{"compound": "a shorted capacitor of polar (Pca21) Hf0.5Zr0.5O2 (001) between Ti-ended TiN(111) electrodes", "system": "8 cation planes thick, ordered alloy, rock-salt TiN strained to fit the film, abrupt single-domain model, polarization counted from cubic fluorite, with 1/6 O added for each outermost cation at its top interface, polarized away from the top interface", "method": "PBEsol on r2SCAN+rVV10 geometries", "remark": "not checked against measurements; the film became distorted at an interface; the reference film became distorted at an interface; includes any change in the interface's reconstruction", "energy change from the stoichiometric interface (relative to O2 at 0 K, uncorrected) [eV per O added]": -5.16}
{"compound": "Ru/o-Hf0.5Zr0.5O2/Ru stack in short circuit ((111)-oriented Pca2_1 film, (0001)-oriented metal)", "system": "6 cation planes thick, ordered alloy, hcp Ru strained to fit the film, abrupt single-domain model, polarization counted from cubic fluorite, with 1/2 O added for each outermost cation at its top interface, polarized away from the top interface", "method": "LDA on r2SCAN+rVV10 geometries", "remark": "not checked against measurements; includes any change in the interface's reconstruction", "energy change from the stoichiometric interface (relative to O2 at 0 K, uncorrected) [eV per O added]": -2.71}